Compound & Space group & Case & Theory & Remark & Average DOS within approximately ±0.2 eV of the Fermi level [states/eV per atom] \\
\hline
MnP & #62 & (001) facet, film 8.7 angstroms in thickness & DFT-PBEsol & doubtful & 1.293 \\